First-principles data

HSE06 on r2SCAN geometries predicts that a Zn atom (bonded to 4 O; 2.14 Å from the defect) at an O vacancy (charge +2; the missing O was bonded to 2 Ga and 2 Zn; nearest metals Zn at 2.1 Å, Ga at 2.3 Å, Ga at 2.4 Å, Zn at 2.4 Å and Ga at 2.9 Å) in amorphous InGaZnO4 of low density (5.53 g/cm³) (remark: such values missed their lab check; a learned potential made the glass) has a ⁶⁷Zn quadrupolar coupling constant C_Q of -18.2 MHz.
r2SCAN predicts that a Zn atom (bonded to 4 O; 3.54 Å from the defect) at an O vacancy holding two H (charge 0; as two H on metals; the missing O was bonded to 1 In, 1 Ga and 1 Zn; nearest metals Ga at 2.2 Å, Zn at 2.2 Å, In at 2.3 Å, Zn at 3.3 Å and Zn at 3.5 Å) in amorphous phase of In-Ga-Zn-O with 1:3:6 cation stoichiometry (remark: such values missed their lab check; a learned potential made the glass) has a ⁶⁷Zn quadrupolar coupling constant C_Q of 22.5 MHz and an EFG asymmetry parameter η of 0.68.
r2SCAN predicts that a Zn atom (bonded to 4 O; 3.94 Å from the defect) at an O vacancy (charge 0; the missing O was bonded to 2 In and 2 Zn; nearest metals Zn at 1.7 Å, In at 2.0 Å, Zn at 2.3 Å, In at 2.5 Å and In at 3.2 Å) in amorphous phase of In-Ga-Zn-O with 3:1:2 cation stoichiometry (remark: such values missed their lab check; a learned potential made the glass; it may ionize in a larger cell) has a ⁶⁷Zn quadrupolar coupling constant C_Q of 19.7 MHz and an EFG asymmetry parameter η of 0.61.
r2SCAN gives a Zn atom (bonded to 4 O; 3.92 Å from the defect) at an O vacancy (charge 0; the missing O was bonded to 2 In and 2 Zn; nearest metals Zn at 1.7 Å, In at 1.8 Å, In at 2.5 Å, Zn at 2.6 Å and Zn at 3.5 Å) in amorphous In-Ga-Zn oxide (In:Ga:Zn = 1:1:2) (remark: such values missed their lab check; a learned potential made the glass) a ⁶⁷Zn quadrupolar coupling constant C_Q of 20.3 MHz and an EFG asymmetry parameter η of 0.13.
r2SCAN predicts that a Zn atom (bonded to 4 O; 3.49 Å from the defect) at interstitial H (charge +1; as a hydroxyl; nearest metals Zn at 2.5 Å, Zn at 2.5 Å, Zn at 2.5 Å, Zn at 2.6 Å and Zn at 2.7 Å) in a-In-Zn-O (cation ratio In:Zn = 1:5) (remark: such values missed their lab check; a learned potential made the glass) has a ⁶⁷Zn quadrupolar coupling constant C_Q of -20.0 MHz and an EFG asymmetry parameter η of 0.69.
r2SCAN gives a Zn atom (bonded to 4 O; 3.08 Å from the defect) at interstitial H (charge -1; as H on metal; nearest metals In at 1.8 Å, Zn at 2.3 Å, Zn at 2.7 Å, Zn at 2.9 Å and Zn at 3.0 Å) in a-In-Zn-O (cation ratio In:Zn = 1:1) (remark: such values missed their lab check; a learned potential made the glass; usually not the lowest form at this charge; includes a lasting rearrangement of the glass) a ⁶⁷Zn quadrupolar coupling constant C_Q of -25.0 MHz and an EFG asymmetry parameter η of 0.85.